Crystal & Case & Theory & Remark & Initial-state O 1s core-level shift (CLS) from the mean O binding energy in the defect-free film [eV] & O 1s binding energy shift without final-state effects, relative to the same atom in the absence of the defect [eV] \\
\hline
amorphous InGaZnO4 of low density (4.75 g/cm³) & O atom (bonded to 2 In, 1 Ga and 1 Zn; 3.03 Å from the defect) at an O vacancy (charge 0; the missing O was bonded to 2 Ga and 1 Zn; nearest metals Ga at 2.1 Å, Ga at 2.4 Å, Zn at 2.6 Å, In at 3.6 Å and In at 3.6 Å) & DFT-r2SCAN & not checked against measurements; a learned potential made the glass; with the core hole its sign may differ & 0.84 & -0.10 \\